Simulation summary

r²SCAN+rVV10 predicts that a bilayer of α-In2Se3-type In2S3 (fourfold side up) on α-In2Se3-type In2S3 (fourfold side down) in AbBcA AcBbA stacking (at -2% biaxial strain, sites lettered from the bottom, anions in capitals) (remark: not checked against measurements; a layer's own planes slip at some shifts, so it may keep its form only by symmetry) has an energy relative to AbBcA BaCcB stacking of 84.27 meV per unit cell and an interlayer spacing between the facing atomic planes of 3.756 Å.